Calculated properties

compound	space group	system	functional	remark	result
In2TaNbO8	P2, #3	-	PBEsol	-	photon energy at which the absorption coefficient reaches 10 μm⁻¹ 3.864 eV; reflectance R at λ = 589 nm 17.44 %; real part of the complex refractive index at 589 nm 2.434; k at 589 nm 0.000; real part of the complex refractive index at 193 nm 1.861
BaGe3Te4	Pm, #6	-	WC	-	photon energy at which the absorption coefficient reaches 10 μm⁻¹ 1.069 eV; reflectance R at λ = 589 nm 47.95 %; real part of the complex refractive index at 589 nm 4.272; k at 589 nm 2.245; real part of the complex refractive index at 193 nm 1.113; k at 193 nm 1.868
Cu2MgSiSSe3	Cm, #8	with the lattice vectors of Cu2MnSiSSe3	LC-ωPBE	doubtful: the result may have an error that comes from the set-up or the analysis	photon energy at which the absorption coefficient reaches 10 μm⁻¹ 7.615 eV
Na2AlH5	P4/mmm, #123	(110) plane strained biaxially by +3.6%	r2SCAN+rVV10	-	photon energy at which the absorption coefficient reaches 10 μm⁻¹ 5.157 eV; reflectance R at λ = 589 nm 7.822 %; real part of the complex refractive index at 589 nm 1.776; k at 589 nm 0.000; real part of the complex refractive index at 193 nm 2.564; k at 193 nm 0.945
PbGaF5	C2/c, #15	-	HSE06	-	photon energy at which the absorption coefficient reaches 10 μm⁻¹ 6.610 eV; reflectance R at λ = 589 nm 5.265 %; real part of the complex refractive index at 589 nm 1.595; k at 589 nm 0.000; real part of the complex refractive index at 193 nm 2.087; k at 193 nm 0.035
Sr2OTe	P4/nmm	at 6 GPa	MS2	-	photon energy at which the absorption coefficient reaches 10 μm⁻¹ 3.252 eV; reflectance R at λ = 589 nm 18.34 %; real part of the complex refractive index at 589 nm 2.498; k at 589 nm 0.004; real part of the complex refractive index at 193 nm 2.075; k at 193 nm 1.759
cubic RbCdF3	Pm-3m, #221	-	PBEsol+D3(BJ)	-	photon energy at which the absorption coefficient reaches 10 μm⁻¹ 5.371 eV; reflectance R at λ = 589 nm 5.226 %; real part of the complex refractive index at 589 nm 1.593; k at 589 nm 0.000; real part of the complex refractive index at 193 nm 1.808; k at 193 nm 0.463
Ag4C4N4Te3S	Pm	+1.5% biaxial strain in the (001) plane	HSE06	-	photon energy at which the absorption coefficient reaches 10 μm⁻¹ 3.427 eV; reflectance R at λ = 589 nm 14.17 %; real part of the complex refractive index at 589 nm 2.207; real part of the complex refractive index at 193 nm 1.570; k at 193 nm 1.373
Cu2CoI4	Fmm2, #42	under biaxial strain of +2.25% in the (001) plane, other dimensions fixed	PBEsol	-	photon energy at which the absorption coefficient reaches 10 μm⁻¹ 0.847 eV; reflectance R at λ = 589 nm 12.76 %; real part of the complex refractive index at 589 nm 1.958; k at 589 nm 0.477; real part of the complex refractive index at 193 nm 2.553; k at 193 nm 1.421
Al3BNP3	Cm	-	mBEEF	-	photon energy at which the absorption coefficient reaches 10 μm⁻¹ 2.956 eV; reflectance R at λ = 589 nm 26.87 %; real part of the complex refractive index at 589 nm 3.148; k at 589 nm 0.106; real part of the complex refractive index at 193 nm 2.219; k at 193 nm 2.663
AlGeP	P3m1, #156	-	OFR2	-	photon energy at which the absorption coefficient reaches 10 μm⁻¹ 2.328 eV; reflectance R at λ = 589 nm 35.99 %; real part of the complex refractive index at 589 nm 3.990; k at 589 nm 0.184; real part of the complex refractive index at 193 nm 1.151; k at 193 nm 2.656
cubic LaInO3	-	-	r²SCAN	-	photon energy at which the absorption coefficient reaches 10 μm⁻¹ 3.745 eV; reflectance R at λ = 589 nm 15.39 %; real part of the complex refractive index at 589 nm 2.292; k at 589 nm 0.000; real part of the complex refractive index at 193 nm 1.897; k at 193 nm 1.421
BaLu2PdO5	P4/mbm, #127	with the lattice vectors of BaLa2PdO5	PBEsol	-	photon energy at which the absorption coefficient reaches 10 μm⁻¹ 2.909 eV; reflectance R at λ = 589 nm 20.23 %; real part of the complex refractive index at 589 nm 2.621; k at 589 nm 0.180; real part of the complex refractive index at 193 nm 2.043; k at 193 nm 1.187
CsSrBi	P4/nmm, #129	P = 3 GPa	HLE16	-	photon energy at which the absorption coefficient reaches 10 μm⁻¹ 2.504 eV; reflectance R at λ = 589 nm 24.79 %; real part of the complex refractive index at 589 nm 2.983; k at 589 nm 0.003; real part of the complex refractive index at 193 nm 0.872; k at 193 nm 1.203
ScAg2AsS4	P2/m, #10	-	HSE06	-	photon energy at which the absorption coefficient reaches 10 μm⁻¹ 2.040 eV; reflectance R at λ = 589 nm 40.58 %; real part of the complex refractive index at 589 nm 4.423; k at 589 nm 0.607; real part of the complex refractive index at 193 nm 1.617; k at 193 nm 2.045
NpCl3	P63/m, #176	+1.5% uniaxial deformation along [0001]	HSE06	-	photon energy at which the absorption coefficient reaches 10 μm⁻¹ 3.317 eV; reflectance R at λ = 589 nm 15.20 %; real part of the complex refractive index at 589 nm 2.278; k at 589 nm 0.000; real part of the complex refractive index at 193 nm 2.271; k at 193 nm 0.312